DFT results

Formula, Case, Functional, Remark, Harmonic wavenumber [cm-1]
hydroxylated (-111)-oriented monoclinic HfO2 surface with 2.3 × 10¹⁴ terminal and 2.3 × 10¹⁴ bridging OH per cm², "band of the twist of CH2 bonded to Al and C (mixed with the rock of CH3 bonded to C; one mode per cell) at the reacting site after the step O-H* + AlEt3 → O-AlEt2* + C2H6, 1.3 nm² per periodic cell", DFT-PBEsol, such values missed their lab check in r2SCAN+rVV10; the product may have lower forms, 1200
α-cristobalite SiO2(101) surface with 4.9 single silanol groups per nm², "band of the torsion of OH bonded to Hf (the higher in wavenumber of 2 such; one mode per cell) at the reacting site after the step O-Hf(C5H5)(NMe2)(OH)* + H2O → O-Hf(C5H5)(OH)2* + HNMe2 (earlier: HfCp(NMe2)3 binds at O-H and loses NMe2 as HNMe2, then H2O replaces the grafted group's NMe2 with OH, releasing HNMe2), 1.6 nm² per periodic cell", DFT-PBEsol, "such values missed their lab check in r2SCAN+rVV10; the product may have lower forms; less sure, as it couples to atoms that were held", 608